Crystal & Symmetry & System & Theory & Remark & ρλ figure of merit for c-axis transport [10⁻¹⁶ Ω m²] \\
\hline
Ga5Si & P-62m, hexagonal & fixed Al5Si cell & GGA-PBEsol & doubtful & 4.730 \\
TaIr2Cu & P4/mmm, tetragonal & fixed TaCo2Cu cell & GGA-PBEsol & - & 26.14 \\